First-principles data

| Compound | System | Method | Remark | Result |
|---|---|---|---|---|
| gaseous Co(PF3)2⁺ | cation of: bis(trifluorophosphine)cobalt | ωB97M-V//ωB97X-D3(BJ) | - | spin degeneracy of the electronic ground state 3 |
| V_O + 2 H near the a-Al$_2$O$_3$/a-SiO$_2$ interface | 0.6 Å into the a-Al$_2$O$_3$ from interface 1 | HISS | one site in one model; the passivant doesn't stay bonded at the defect; includes a wider rearrangement of the stack; an unsure charge correction; its depth differs with its charge; the same calculation in HSE06 missed its lab check | E(+4/+2) − E$_V$, with E$_V$ of amorphous Al$_2$O$_3$ 2.33 eV |
| gaseous MoO(acac)⁺ | triplet, cation of: (acetylacetonato)oxomolybdenum | ωB97X-D3(BJ) | - | zero-point vibrational energy 3.166 eV |
| the gas-phase reaction AsEt3 + H2O → AsEt2(OH) + C2H6 | - | r2SCAN-D4//PBE0-D3(BJ) | not checked against measurements; the barrier from the reactants' complex may be much higher | apparent enthalpy barrier of the single step at 298 K, relative to infinitely separated reactants 234.3 kJ/mol |
| Mo (110), bare | MoO2Cl2 adsorbed on a full inhibitor layer of ethanethiol (bound by EtSH → C2H5S* + ½ H2; 5.9 per nm²), surface cell area 1.54 nm² | r2SCAN+rVV10 | it binds more strongly between the inhibitors; the adsorbed precursor is ionized, so this holds only at about one per cell | shortest molybdenum–hydrogen distance, from the molecule to an inhibitor 2.86 Å; Δz of the precursor's Mo from the undisturbed layer's top heavy atom, positive above it 2.2 Å; adsorbate net charge from Bader analysis -0.70 e |
| gas-phase dissociative electron attachment e⁻ + InH(NMe2) → InH⁻ + NMe2 | - | B2GP-PLYP-D3(BJ)//ωB97X-D3(BJ) | not checked against measurements | thermochemical onset at 0 K 0.87 eV |
| reaction Rh(CH2CHCHCH2)Cp(g) + 19 O3(g) → Rh(s) + 9 CO2(g) + 9/2 H2(g) + 19 O2(g) + H2O(g) | - | r2SCAN+rVV10//rev-vdW-DF2 | this method missed its lab check, putting depositions too far uphill | ΔE$_{rxn}$ (electronic) -72.69 eV; ΔG$_{rxn}$ (200 °C, each gas at 1 bar) -81.89 eV; ΔG$_{rxn}$ (300 °C, each gas at 1 bar) -83.73 eV; ΔG$_{rxn}$ (400 °C, each gas at 1 bar) -85.54 eV |
| rupture of the Si–O linkage of Si(OSiH$_3$)F$_2$-OSiH$_3$ (a molecular model of SiO$_2$) on attack by HF together with H$_3$PO$_4$ in water | 3 additional explicit water molecules, 1 M preassociated etchant, associative pathway | ωB97M-V/C-PCM//B3LYP-D4 | this method missed its lab check | ΔG‡ at 25 °C (maximum rise in G from the reactants or any prior minimum) 67.4 kJ/mol; log10 of the Eyring rate constant per bond (s⁻¹) at 25 °C and 1 M preassociated etchant 1.0 |
| the aqueous cleavage of the Sc-O bond of Sc(OH)2(H2O)-OSc(OH)2(H2O) (a cluster model of Sc2O3) by water | 3 further explicit waters, in pure water, hydrolysis | ωB97M-V/SMD//B3LYP-D4 | this method missed its lab check; the metal has fewer neighbors than in many solids, so may react far more easily than its film; the metal may hold too few waters; ωB97M-V's barriers on metals are below measured ones; forms with a further bridge, which can be much lower, were left out | ΔG‡ at 25 °C (maximum rise in G from the reactants or any prior minimum) 45.8 kJ/mol; log10 of the pseudo-first-order Eyring rate constant per bond in s⁻¹ at 25 °C in pure water 4.8 |
| a-SiO$_2$ with a surface OH coverage of 4.1 per nm² | reaction Mo(CO)6 → Mo(CO)5* + CO at a full inhibitor layer of trimethoxy(propyl)silane (bound by Si(nPr)(OMe)3 + H* → SiC5H13O2* + CH4O; 2.8 per nm²), 1.45 nm² slab cell, gas phase at 10 Pa | transition-state theory on optB88-vdW//r2SCAN+rVV10 | not checked against measurements; from a constrained structure, not a true saddle; one patch of a glass that a learned potential made; the slab has a lower form; with estimated vibrations | log10[k(250 °C)/s⁻¹] for the adsorbed precursor state reacting -24.5 |
| asymmetric Σ9 (5 5 11)/(1 1 13) grain boundary in FCC Ir with tilt axis [1-10] | - | r2SCAN + Landauer transport | this method missed its lab check; may not be converged | resistance–area product (RA) 0.567 fΩ m²; average reflection probability R for electrons incident from the (5 5 11) grain 53.1 %; average reflection probability R for electrons incident from the (1 1 13) grain 53.5 %; Landauer conductance per unit cross-sectional area 0.9395 ×10¹⁵ S/m² |
| amorphous oxide with a metal composition of In:Ga:Zn = 5:1:3 | O atom (bonded to 3 In at 2.05 to 2.11 Å), non-defective cell, melt-quench realization 4 | LAK on r2SCAN geometries | such values missed their lab check; a learned potential made the glass | C_Q(¹⁷O) 5.46 MHz |
| SiH$_2$(OAc)⁻ formation by electron attachment to gas-phase SiH$_3$(OAc) with loss of a neutral hydrogen atom | - | CCSD(T)//ωB97X-D3(BJ) | not checked against measurements | thermochemical onset at 0 K 2.28 eV |
| the gas-phase dissociative electron attachment e⁻ + TiCl3(NH2) → TiCl3⁻ + NH2 | - | ωB97M-V//ωB97X-D3(BJ) | not checked against measurements; unsure, as CCSD(T) disagrees | thermochemical onset at 0 K 1.02 eV |
| one Ni atom on free-standing monolayer 1H-MoS2 with one Mo vacancy | where it lands, in a periodic sheet of 80 atoms | HSE06+rVV10 on r2SCAN+rVV10 geometries | - | highest occupied level relative to vacuum on the atom side -6.07 eV; lowest unoccupied molecular orbital (LUMO) energy with respect to the vacuum on the atom's side of the sheet -4.95 eV |
| one Ne atom on free-standing monolayer h-BN with a triangular nine-atom hole (six B and three N) whose 9 rim atoms each carry one H | - | r2SCAN+rVV10 | - | change in zero-point energy on going from the free gas to the transition state for passing through 0.013 eV |
| gas-phase reaction SiEt(OMe)3 → Si(OMe)3 + Et | - | a collision-limit estimate on r2SCAN-D4//PBE0-D3(BJ) | not checked against measurements | maximum possible log10 k∞ at 200 °C, k∞ in s⁻¹ -18.9; maximum possible log10 k∞ at 300 °C, k∞ in s⁻¹ -12.1; maximum possible log10 k∞ at 400 °C, k∞ in s⁻¹ -7.3 |
| perovskite SrTiO$_3$/CaZrO$_3$ (110) superlattice | 1 and 1 cation planes in turn, stress-free, space group Ccc2, pseudocubic axes a ≤ b, single domain at 0 K and fixed strain | LDA | the same calculation in r2SCAN+rVV10 missed its lab check; the cell is polar, so this may be a frozen ferroelectric's response; omits the quantum motion that keeps real SrTiO3 non-polar | average static permittivity ⟨ε$_s$⟩ 38.4; out-of-plane static dielectric constant 49.9; ε$_a$(0) 46.2; static dielectric constant along b 46.2; static permittivity parallel to the c axis 22.8 |
| aqueous equilibrium [Cu(H2O)6]²⁺ + C2H4O7P2⁴⁻ ⇌ [Cu(C2H5O7P2)(OH)(H2O)2]²⁻ + 3 H2O | ligand, in any protonation state: 1-hydroxyethane-1,1-diphosphonate | r2SCAN-D4/SMD//B3LYP-D4 with 12 explicit outer waters | the same calculation in ωB97M-V/SMD missed its lab check; the method's mean absolute error on like measurements is 1.9 log units | log K for binding at 25 °C 16.4 |
| CCHCHCHC(C)CHC on the (0001) surface of ruthenium precovered with 3.9 CO species per nm² | supercell area of 1.02 nm² | RPBE//rev-vdW-DF2 | the same calculation in rev-vdW-DF2 missed its lab check on clean surfaces | formation energy relative to CH$_4$(g) and H$_2$(g) 10.56 eV; ΔΔE_ads vs. clean surface (positive = weaker binding) 0.51 eV |
| underdense amorphous InGaZnO$_4$ of density 5.24 g/cm³ | Ga atom (bonded to 5 O at 1.83 to 2.15 Å), non-defective cell, melt-quench realization 7 | r2SCAN with semicore states | such values missed their lab check; a learned potential made the glass | ⁷¹Ga NMR quadrupolar coupling parameter C_Q -14.2 MHz |
| 4H-CSi | point defect Na$_\text{i}$, 4H polytype, +1 charge state, defect concentration 1×10²⁰ cm⁻³, free-carrier scattering neglected | r2SCAN + T-matrix and Boltzmann transport | this method missed its lab check on dopants that give free carriers; the defect's scattering is probably a little low | ⟨τ$_{ph}$-def⁻¹⟩ at 2 THz (IFC perturbation only) 0.048 ns⁻¹; ⟨τ$_{ph}$-def⁻¹⟩ at 3 THz (IFC perturbation only) 0.25 ns⁻¹; ⟨τ$_{ph}$-def⁻¹⟩ at 4 THz (IFC perturbation only) 0.84 ns⁻¹; ⟨τ$_{ph}$-def⁻¹⟩ at 6 THz (IFC perturbation only) 5.0 ns⁻¹; ⟨τ$_{ph}$-def⁻¹⟩ at 8 THz (IFC perturbation only) 33 ns⁻¹; ⟨τ$_{ph}$-def⁻¹⟩ at 12 THz (IFC perturbation only) 120 ns⁻¹ |
| Hf$_{0.5}$Zr$_{0.5}$O$_2$ (polar orthorhombic, No. 29) doped with Ga and Nb on 12.5% and 12.5% of the cation sites respectively | 0 GPa, Hf$_{12}$Zr$_{12}$Ga$_4$Nb$_4$O$_{64}$ quasirandom supercell, single configuration, single domain, 1-axis on the long axis, 3-axis on the polarization vector as defined from cubic fluorite | r2SCAN | not checked against measurements; the polar phase is strongly distorted; functionals disagree widely | e$_{33}$ -3.68 C/m2 |
| reaction Ni(CH2CHCH2)Cp(g) + 2 SiH3N(CH3)2(g) → NiSi2(s) + CpH(g) + CH3CHCH2(g) + 2 HN(CH3)2(g) + H2(g) | - | RPBE//rev-vdW-DF2 | this method missed its lab check, putting depositions too far uphill | ΔE$_{rxn}$ (electronic) -1.93 eV; ΔG$_{rxn}$ (200 °C, each gas at 1 bar) -2.92 eV; ΔG$_{rxn}$ (300 °C, each gas at 1 bar) -3.16 eV; ΔG$_{rxn}$ (400 °C, each gas at 1 bar) -3.41 eV |